{"compound": "Ca₂MnTe₃", "space_group": "Cmcm", "method": "r²SCAN+rVV10", "mean Bader basin volume (Ca) [Å³]": 15.1, "mean Bader basin volume (Mn) [Å³]": 15.8, "mean Bader basin volume (Te) [Å³]": 45.7}
{"compound": "LaAl₃(BO₃)₄", "space_group": "R32", "method": "r²SCAN", "electron density of states mass [m_e]": 9.0, "effective density of conduction states at 300 K [per cm³]": 6.8e+20, "distance to the next conduction band [eV]": 0.08, "hole mass [m_e]": 2.1, "hole density of states mass [m_e]": 2.0, "effective density of valence states at 300 K [per cm³]": 7e+19}
{"compound": "La₂Au₂Si₃", "space_group": "Cmcm", "method": "r²SCAN", "absorption of a small sphere in water (400 to 700 nm) [μm²/μm³]": 14, "absorption of a small sphere in water (700 to 1350 nm) [μm²/μm³]": 4.6}
{"compound": "Ca₄Ga₃Ge", "space_group": "Pmm2", "method": "r²SCAN", "formation energy [eV/atom]": -0.61}